{"formula": "Zr5BN4", "sg": "Cmcm", "xc": "r²SCAN", "compression modulus [GPa]": 240}
{"formula": "AuInI4", "sg": "C2/c", "xc": "r2SCAN+rVV10", "compression modulus [GPa]": 9}
{"formula": "trigonal Cu₂ScLaSi₂", "sg": "P-3m1, No. 164", "xc": "r²SCAN", "compression modulus [GPa]": 100}
{"formula": "BaLa2ZnS5", "sg": "I4/mcm", "xc": "r2SCAN+rVV10", "compression modulus [GPa]": 65}
{"formula": "Mg2ZnSe2S", "sg": "Cc", "xc": "r2SCAN+rVV10", "compression modulus [GPa]": 59}
{"formula": "Ti4SnO10", "sg": "P-1", "xc": "r2SCAN+rVV10", "compression modulus [GPa]": 213}
{"formula": "tetragonal BeAg₂GeSe₄", "sg": "I-4, No. 82", "xc": "r2SCAN+rVV10", "compression modulus [GPa]": 62}
{"formula": "tetragonal NiZrBC", "sg": "P4/nmm, No. 129", "xc": "r²SCAN", "compression modulus [GPa]": 227}
{"formula": "orthorhombic Ti₂Pb₃O₇", "sg": "Cmc2₁, No. 36", "xc": "r2SCAN+rVV10", "compression modulus [GPa]": 79}
{"formula": "orthorhombic stannous sulfate", "sg": "Pnma, No. 62", "xc": "r2SCAN+rVV10", "compression modulus [GPa]": 30}
{"formula": "Cd2SeS", "sg": "P-4m2", "xc": "r2SCAN+rVV10", "compression modulus [GPa]": 58}
{"formula": "Y3CuGe3", "sg": "C2/m", "xc": "r²SCAN", "compression modulus [GPa]": 88}
{"formula": "CaPtZn2", "sg": "Pnma", "xc": "r²SCAN", "compression modulus [GPa]": 86}
{"formula": "Hf3Nb2Ge3", "sg": "P63/mcm", "xc": "r²SCAN", "compression modulus [GPa]": 157}
{"formula": "tetragonal ZnCd₂MgSe₄", "sg": "I-4, No. 82", "xc": "r²SCAN", "compression modulus [GPa]": 54}
{"formula": "tetragonal Sr₈Sb₅I", "sg": "I-4, No. 82", "xc": "r2SCAN+rVV10", "compression modulus [GPa]": 34}
{"formula": "orthorhombic Sr₂BN₂F", "sg": "Pnma, No. 62", "xc": "r²SCAN", "compression modulus [GPa]": 73}
{"formula": "monoclinic InSc₃S₆", "sg": "C2/c, No. 15", "xc": "r²SCAN", "compression modulus [GPa]": 57}
{"formula": "spinel magnesium scandium sulfide", "xc": "r²SCAN", "compression modulus [GPa]": 76}
{"formula": "K3Hg8In3", "sg": "Immm", "xc": "r2SCAN+rVV10", "compression modulus [GPa]": 30}
{"formula": "SrPdTeO6", "sg": "P312", "xc": "r²SCAN", "compression modulus [GPa]": 105}
{"formula": "orthorhombic ScSbS₃", "sg": "Pnma, No. 62", "xc": "r²SCAN", "compression modulus [GPa]": 30}
{"formula": "rhombohedral CdHgTeS", "sg": "R3m, No. 160", "xc": "r2SCAN+rVV10", "compression modulus [GPa]": 50}
{"formula": "Zr2InN", "sg": "R-3m", "xc": "r²SCAN", "compression modulus [GPa]": 139}